DFT results

Task: estimate the rev-vdW-DF2//r2SCAN+rVV10 result for the reaction Ru(PhEt)* + H2 → RuH(PhEt)* + H* (with that H on an atom that held the fragment) on amorphous WO3 with 4.1 OH per nm² (a model of tungsten's native oxide), carrying the product of Ru(PhEt)(Et-chd) → Ru(PhEt)* + Et-chd (1.46 nm² supercell) (remark: not checked against measurements; its electronic state is in doubt; one patch of a glass that a learned potential made; the precursor's own reaction is doubtful).
Answer: reaction energy from the separated reactants to the adsorbed products -0.26 eV

Task: estimate the transition-state theory on rev-vdW-DF2//r2SCAN+rVV10 result for the reaction MoO2(acac)2 → C10H13MoO6* + H* (by C-H scission; MoO2(acac)2 = bis(acetylacetonato)dioxomolybdenum) at a full inhibitor layer of bis(dimethylamino)dimethylsilane (bound by SiMe2(NMe2)2 → SiC4H12N* + C2H6N*; 1.3 per nm²), less one molecule per cell, on bare W(110) surface (1.48 nm² surface unit cell, gas-phase pressure of 10 Pa) (remark: not checked against measurements; with estimated vibrations).
Answer: activation energy for reaction out of the adsorbed state from the Arrhenius equation at 250 °C 0.42 eV, base-10 logarithm of the unimolecular rate constant from the adsorbed state in s⁻¹ at 250 °C 9.0, lg(k_rev/s⁻¹), T = 250 °C 5.4 and log10 of the reaction probability per surface collision at 250 °C 0.0

Q: What does transition-state theory on r2SCAN+rVV10 give for bis(ethylcyclopentadienyl)ruthenium adsorbed on a full inhibitor layer of bis(dimethylamino)dimethylsilane (bound by SiMe2(NMe2)2 + H* → SiC4H12N* + C2H7N; 1.9 per nm²) on OH-terminated disordered RuO₂ layer on Ru(0001) at 3.8 OH/nm², modelling native ruthenium oxide (1.57 nm² supercell) (remark: not checked against measurements; one patch of a glass that a learned potential made; with estimated vibrations)?
A: The Arrhenius activation energy for molecular desorption (250 °C) is 0.71 eV, the log₁₀ of the Arrhenius prefactor for desorption of the intact molecule, in s⁻¹, at 250 °C is 18.2, the base-10 logarithm of the rate constant for desorption of the intact molecule in s⁻¹ at 150 °C is 9.7, the base-10 logarithm of the rate constant for desorption of the intact molecule in s⁻¹ at 250 °C is 11.4 and the base-10 logarithm of the rate constant for desorption of the intact molecule in s⁻¹ at 350 °C is 12.5.

Q: What does transition-state theory on r2SCAN+rVV10 (no better than guessing on published processes) give for the initial uptake of tricarbonyl(2,3-dimethylbutadiene)ruthenium with no inhibitor on Si(100)-(2×1), with one NH2 and one H on each dimer, and every NH2 on the same side of the row versus methylated amorphous SiO2 (a model of SiOCH), with 2.8 Si-CH3 and 1.4 OH per nm² (precursor at 10 Pa) (remark: this method missed its lab check on sticking probabilities; first steps on ideal surfaces, not a film's selectivity; one patch of a glass that a learned potential made; the slab may have a lower form; this approach missed its lab check on selectivity; uptake on SiOCH may be too low)?
A: The log10 of the uptake rate on nitrided Si over that on SiOCH at 150 °C is -4.7.

Task: estimate the transition-state theory on optB88-vdW//r2SCAN+rVV10 result for the reaction OctPO3H2 → C8H18O3P* + H* (by O-H scission; OctPO3H2 = octylphosphonic acid) on amorphous HfO₂ with 6.7×10¹⁴ OH/cm² (2.39 nm² surface unit cell, gas-phase pressure of 10 Pa) (remark: r2SCAN+rVV10 missed its lab check on sticking probabilities; a lower path may exist; one patch of a glass that a learned potential made; with estimated vibrations).
Answer: base-10 logarithm of the unimolecular rate constant from the adsorbed state in s⁻¹ at 250 °C 12.8

Task: estimate the r2SCAN+rVV10 result for the reaction MoO2Cl2 → MoO2Cl* + Cl* at a full inhibitor layer of hexanethiol (bound by HexSH → C6H13S* + ½ H2; 5.9 per nm²), less one molecule per cell, on bare Mo(110) surface (1.54 nm² supercell) (remark: not checked against measurements; the inhibitors move aside, over an unknown barrier; the reference layer relaxed to a lower form; the top may be a constrained point on the way into the layer).
Answer: saddle-point energy relative to the isolated reactants -0.20 eV

Q: What does r2SCAN+rVV10 give for the reaction N-H* + Hf(NMe2)4 → N-Hf(NMe2)3* + HNMe2 (Hf(NMe2)4 = tetrakis(dimethylamido)hafnium) at a full inhibitor layer of 1,2-ethanedithiol (bound by ethanedithiol + NH2* → C2H5S2* + NH3; 3.4 per nm²), less one molecule per cell, on amorphous Si3N4 with 4.3 NH2 and 4.3 NH per nm² (1.16 nm² cell) (remark: one patch of a glass that a learned potential made; the reference layer relaxed to a lower form; the slab has a lower form)?
A: The reacting H-N distance at the transition state, shortest of 4 is 1.10 angstrom, the longest of the 4 reacting H–N distances at the transition state is 1.63 angstrom, the reacting Hf-N distance at the transition state (shorter of two) is 2.22 angstrom and the longer of the two reacting Hf-N distances at the TS is 2.65 angstrom.

Task: estimate the transition-state theory on rev-vdW-DF2//r2SCAN+rVV10 result for the reaction Co(CO)3(NO) → Co(CO)3* + NO* at a full inhibitor layer of aniline (bound by aniline → C6H6N* + ½ H2; 5.4 per nm²), less one molecule per cell, on bare Cu(111) surface (1.48 nm² surface unit cell, gas-phase pressure of 10 Pa) (remark: not checked against measurements; from a constrained structure, not a true saddle; the product can fall back, so it assumes a further step that takes 1 s; the top may be a constrained point on the way into the layer; with estimated vibrations).
Answer: log10 of the net rate per site in s⁻¹ at 150 °C, for this reaction in the absence of competing ones -31.3, log10 of the net rate per site in s⁻¹ at 250 °C, for this reaction in the absence of competing ones -27.8 and log10 of the net rate per site in s⁻¹ at 350 °C, for this reaction in the absence of competing ones -25.4

Q: What does optB88-vdW//r2SCAN+rVV10 give for TaCl5 adsorbed on a full inhibitor layer of butanethiol (bound by BuSH → C4H9S* + ½ H2; 5.7 per nm²) on bare Ru(0001) surface (1.57 nm² supercell) (remark: not checked against measurements)?
A: The ΔE_ads for the molecularly adsorbed state (negative = stable) is -0.80 eV.

Task: estimate the HSE06-D3(BJ)//r2SCAN+rVV10 result for the reaction Ru(acac)2* + H2 → RuH(acac)* + Hacac on amorphous Ta2O5 with 4.7 OH per nm², carrying the product of O-H* + Ru(acac)3 → O-Ru(acac)2* + Hacac (1.27 nm² supercell) (remark: not checked against measurements; a higher saddle may lie on the way; an unconfirmed saddle; one patch of a glass that a learned potential made; the slab has a lower form).
Answer: E_a from the adsorbed state 1.42 eV

Q: What does r2SCAN+rVV10 give for H2 adsorbed on amorphous MoO3 with 4.1 OH per nm² (a model of molybdenum's native oxide), carrying the product of Ru(PhEt)(Et-chd) → Ru(PhEt)* + Et-chd (1.46 nm² cell) (remark: a structure isn't fully relaxed; includes a rearrangement of the surface; its electronic state is in doubt; one patch of a glass that a learned potential made; the precursor's own reaction is doubtful)?
A: The closest approach of the molecule's H to any surface Ru atom is 1.69 angstrom, the maximum H–H bond elongation in the adsorbed molecule relative to the free molecule is 16 % and the total Bader charge of the adsorbed molecule is 0.08 e.

Q: What does transition-state theory on optB88-vdW//r2SCAN+rVV10 give for the reaction RuO4 → RuO3* + O* at a full inhibitor layer of iodoethane (bound by EtI → C2H5* + I*; 1.7 per nm²), less one molecule per cell, on TiN(100) (clean surface) (1.78 nm² surface unit cell, gas-phase pressure of 10 Pa) (remark: not checked against measurements; from a constrained structure, not a true saddle; its electronic state is in doubt; no saddle was found; other bonds change too; with estimated vibrations)?
A: The log10 of the net rate per site in s⁻¹ at 150 °C, for this reaction in the absence of competing ones is 4.3, the log10 of the net rate per site in s⁻¹ at 250 °C, for this reaction in the absence of competing ones is 4.3 and the log10 of the net rate per site in s⁻¹ at 350 °C, for this reaction in the absence of competing ones is 4.2.

Task: estimate the HSE06-D3(BJ)//r2SCAN+rVV10 result for the reaction N-H* + Hf(OtBu)4 → N-Hf(OtBu)3* + tBuOH (Hf(OtBu)4 = tetrakis(tert-butoxo)hafnium) on amorphous Si₂N₂O with surface coverages of 1.7 nm⁻² for NH₂, 3.4 nm⁻² for OH and 3.4 nm⁻² for NH (1.18 nm² supercell) (remark: r2SCAN+rVV10 missed its lab check on barriers; a lower, reacted state exists; crowded by its periodic images; its edge-sharing tetrahedra may be unusually reactive; one patch of a glass that a learned potential made; the slab has a lower form).
Answer: E_a from the adsorbed state 0.67 eV

Q: What does transition-state theory on optB88-vdW//r2SCAN+rVV10 give for the reaction C4H7O* + H2O → butanal + OH* at a full inhibitor layer of butanal (bound by butanal → C4H7O* + ½ H2; 5.4 per nm²) on bare Pt(111) (1.67 nm² cell, gas at 10 Pa) (remark: r2SCAN+rVV10 missed its lab check on layers' densities and losses)?
A: The activation energy for reaction out of the adsorbed state from the Arrhenius equation at 250 °C is 1.52 eV, the base-10 logarithm of the unimolecular rate constant from the adsorbed state in s⁻¹ at 250 °C is -2.4, the lg(k_rev/s⁻¹), T = 250 °C is 6.3 and the log10 of the reaction probability per surface collision at 250 °C is -18.5.

Q: What does transition-state theory on rev-vdW-DF2//r2SCAN+rVV10 give for the reaction RuCpEt(CO)2 → C9H9O2Ru* + H* (by C-H scission, with the H going to the surface's N; RuCpEt(CO)2 = dicarbonyl(cyclopentadienyl)(ethyl)ruthenium) on bare cubic TaN(100), distorted (1.54 nm² cell, gas at 10 Pa) (remark: this method missed its lab check on sticking probabilities; a structure isn't fully relaxed; its electronic state is in doubt; the ideal slab's distortion is peculiar to this cell; with estimated vibrations)?
A: The base-10 logarithm of the unimolecular rate constant from the adsorbed state in s⁻¹ at 250 °C is -1.4.

Q: What does transition-state theory on optB88-vdW//r2SCAN+rVV10 give for the reaction C6H6N* + H2 → aniline + H* at a full inhibitor layer of aniline (bound by aniline → C6H6N* + H*; 1.4 per nm²) on dried a-SiO₂ with strained, exposed Si sites and 1.4 free OH/nm² (1.45 nm² surface unit cell, gas-phase pressure of 10 Pa) (remark: r2SCAN+rVV10 missed its lab check on layers' densities and losses; a higher saddle may lie on the way; a lower path may exist; one patch of a glass that a learned potential made; the slab has a lower form)?
A: The activation energy for reaction out of the adsorbed state from the Arrhenius equation at 250 °C is 2.36 eV, the base-10 logarithm of the unimolecular rate constant from the adsorbed state in s⁻¹ at 250 °C is -11.9, the lg(k_rev/s⁻¹), T = 250 °C is -4.0 and the log10 of the reaction probability per surface collision at 250 °C is -25.0.